r2SCAN+U gives MgCrO3 (P-1) an effective density of valence states at 300 K of 1.6e+20 per cm³, a distance to the next valence band of its spin of 0.19 eV and a distance to the valence top of the other spin of 1.24 eV.
DFT-r2SCAN predicts that Cs3HgCd2F9 (P-3m1) has an electron density of states mass of 0.46 m_e, an effective density of conduction states at 300 K of 7.9e+18 per cm³, a distance to the next conduction band of 2.81 eV, a hole mass of 1.1 m_e, a hole density of states mass of 7.0 m_e and an effective density of valence states at 300 K of 4.7e+20 per cm³.